DFT results

rhombohedral germanium telluride, N_Te defect by r2SCAN+rVV10 → minimum N–Ge interatomic distance in charge state -3 1.90 angstrom, off-centre displacement of the N atom at charge -3 1.20 angstrom